* ordered Ga0.5Al0.5Sb (P-4m2), arsenic-for-aluminum substitution, an ordered alloy: DD-RSH-CAM zero phonon line (hole capture at charge 0) 0.60 eV, relaxation energy (hole capture at charge 0) 0.09 eV, emission peak if radiative (hole capture at charge 0) 0.52 eV, emission width at 300 K (hole capture at charge 0) 0.16 eV
* Sb_6 cluster on TiN(111) with F at 100% of the next-layer N sites, lowest form found, unreacted with the surface: r2SCAN+rVV10 (remark: this method missed its lab check; an idealized termination) binding energy per atom against free atoms (positive if bound) 2.33 eV, energy to split into adsorbed clusters of 4 and 2 atoms 1.33 eV, energy to split into adsorbed clusters of 3 and 3 atoms 2.73 eV
* rhombohedral NbLiO3 (R3c), manganese-for-lithium substitution: DD-RSH-CAM distance from the Mn atom to its nearest neighbour, O (charge +3) 1.89 Å, displacement of the Mn atom from the lattice site (charge +3) 0.27 Å, distance from the Mn atom to its nearest neighbour, O (charge +2) 1.94 Å, displacement of the Mn atom from the lattice site (charge +2) 0.17 Å, distance from the Mn atom to its nearest neighbour, O (charge +1) 2.10 Å, displacement of the Mn atom from the lattice site (charge +1) 0.05 Å
* cubic Y2O3 (Ia-3), C migration by the interstitial mechanism, path: the lowest for long-range travel along one line, charge -2: DD-r2SCAN (remark: not checked against measurements) migration barrier 1.59 eV
* SnO2 (amorphous), one triplet O2 molecule, at one cell's lowest site, centred 1.83 Å from the nearest atom of the undisturbed glass, closest contact O to O 2.38 Å, at rest: r2SCAN+rVV10 (remark: a learned potential made the glass; the search can miss sites where the gas takes an electron or reacts) Bader charge of the molecule -0.16 e, share of the free molecule's spin that stays on it 0.92, bond length in the molecule 1.227 Å, largest displacement of an atom of the glass 0.57 Å, strain energy of the glass 0.64 eV
* zinc-blende GaAs (F-43m), Ga on As's site, in its lowest form at each charge: HSE06 transition level above valence band (-1/-2) 0.74 eV, pressure coefficient of the transition level's height above the valence band (-1/-2) 8 meV/GPa, pressure coefficient of the transition level's depth below the conduction band (-1/-2) 109 meV/GPa
* W (Im-3m), ordered alloy with P on 1 of 16 W sites, neutral W15P cell of symmetry Pm-3m, in tension along [100], other stresses relaxed: r2SCAN volume change (at 13.9% tensile strain) 4.0 %, volume change (at 15% tensile strain) 4.1 %, volume change (at 16.2% tensile strain) 4.1 %, volume change (at 17.5% tensile strain) 4.1 %
* surface reaction MoO2I2_ads → MoOI2_ads + O_ads on tetragonal MoSi2(110) terminated by both Mo and Si atoms: RPBE//rev-vdW-DF2 (remark: it probably has a faster way to split; no saddle, as the path falls straight to the products) energy of the proposed path's top above the adsorbed reactant 0.10 eV, energy of the proposed path's top relative to the gas-phase reactant -2.37 eV
* the reaction PH2* → PH* + H* on Pt(111): harmonic transition-state theory on optB88-vdW//rev-vdW-DF2 (remark: the same calculation in rev-vdW-DF2 missed its lab check on barriers) log10 of the forward rate constant in s⁻¹ (200 °C) 10.6, log10 of the forward rate constant in s⁻¹ (300 °C) 11.0, log10 of the forward rate constant in s⁻¹ (400 °C) 11.3, log10 of the backward rate constant in s⁻¹ (300 °C, per site at unit coverages) 5.4
* hydroxylated (101) face of α-cristobalite SiO2 with 4.9 OH nm⁻² present as single silanols, band of the Si-O stretch of O bonded to Si and Zn (mixed with the Zn-O stretch of O bonded to Si and Zn; one mode per cell) at the reacting site before the step Zn-O-H* + HfCl4 → Zn-O-HfCl3* + HCl (earlier: ZnMe2 binds at O-H and loses Me as CH4, then H2O replaces the grafted group's Me with OH, releasing CH4), 1.6 nm² cell: PBEsol (remark: not checked against measurements; rough, from few k-points) infrared intensity (per cell, summed over both in-plane directions) 150 km/mol
* bare InAs(111)B-(2×2), reaction PH3(g) → PH2* + H* (dissociative adsorption) at two atoms of one trimer (bare As and bare As), 1.92 nm² cell: r2SCAN+rVV10 (remark: this method missed its lab check on barriers; other bonds change too) reverse barrier 0.64 eV
* gaseous Nb(tBu)F3, name: (tert-butyl)trifluoroniobium: ωB97M-V//ωB97X-D3(BJ) (remark: not checked against measurements) adiabatic ionization energy 7.00 eV
* gas-phase ligand exchange PtH(CH3)2Cp + BH3 → PtH2(CH3)Cp + BH2CH3: ωB97X-D3(BJ) Pt-H distance (new bond in the first product) 1.54 Å, Pt-H Mayer bond order (new bond in the first product) 0.88, Hirshfeld charge on the Pt in the first product 0.34 e, B-C distance (new bond in the second product) 1.56 Å, B-C Mayer bond order (new bond in the second product) 1.16, Hirshfeld charge on the B in the second product 0.18 e
* slab model of the monoclinic HfO2 (001) surface (P21/c, free-standing, 6 cation layers), 2×1 cell, bare, doped with 1 Zr for Hf per 53 Å² cell, dopants in the middle layers: LDA on r2SCAN+rVV10 geometries (remark: not checked against measurements) solution energy (taking up monoclinic ZrO2 and giving off monoclinic HfO2) -0.008 eV per Zr, magnitude of the change on doping in the vacuum-level step 0.01 eV
* NH2 coadsorbed with EtCp on Rh(211) (EtCp preadsorbed at 1.7 nm⁻²), 1.78 nm² cell: r2SCAN+rVV10//rev-vdW-DF2 (remark: the same calculation in rev-vdW-DF2 missed its lab check on clean surfaces; the slab's lower magnetic state isn't used) formation energy (against NH3(g) and H2(g)) -0.98 eV
* InAl3P4 (P-43m), interstitial Ru, an ordered alloy: DD-RSH-CAM distance from the Ru atom to its nearest neighbour, Al (charge +2) 2.55 Å, distance from the Ru atom to its nearest neighbour, Al (charge +1) 2.51 Å, distance from the Ru atom to its nearest neighbour, Al (charge 0) 2.47 Å, distance from the Ru atom to its nearest neighbour, P (charge -2) 2.54 Å